First-principles data

r2SCAN+U gives BiMnGeO₅ [C2/c] a magnitude of the Mn quadrupole coupling constant of 11.8 MHz, a max. NQR freq. (Mn) of 3.32 MHz, an EFG tensor eigenvalue Vzz for Ge of 2.22 ×10²¹ V/m², a Ge-site field-gradient asymmetry parameter of 0.66, a magnitude of the Ge quadrupole coupling constant of 10.5 MHz and a max. NQR freq. (Ge) of 1.69 MHz.